Simulation summary

the francium gallium phosphide FrGaP (Immm, no. 71) was studied in HISS, where its electronic density of states near the Fermi level (within about 0.4 eV) equals 0.069 states/eV per atom.